DFT results

formula; space group; case; theory; surface energy [J/m²]
beta-NaFeO2-type magnesium silicon nitride; -; (010)-oriented surface; DFT-r2SCAN; 2.16
Nb5Hg2Te2; I4/mmm; (001)-oriented surface; r²SCAN+rVV10; 0.31
MnAl; Pmma; (211) surface; DFT-r2SCAN; 1.63
CuCoO2 delafossite; -; (11-20)-oriented surface, spin-unpolarized; r²SCAN+U; 1.83
MgGa2SiP4; I-42m; (103)-oriented surface; DFT-r2SCAN; 0.97
ZrCoSi; P-62m; (11-21)-oriented surface, spin-unpolarized; DFT-PBEsol; 2.18
NbMo7; P4/mmm; (201)-oriented surface; DFT-r2SCAN; 3.22
Ta2NbS6; C2/m; (20-1)-oriented surface; rev-vdW-DF2; 0.19
K2Sn2S5; C2/c; (11-1)-oriented surface; DFT-r2SCAN; 0.19
Yb3SiO; Pnma; (210)-oriented surface; r²SCAN+rVV10; 1.38
arsenic(II) sulfide (As4S4); C2/c; (11-1)-oriented surface; r²SCAN+rVV10; 0.16
CuHgSiPS2; C2221; (010) surface; DFT-r2SCAN; 0.33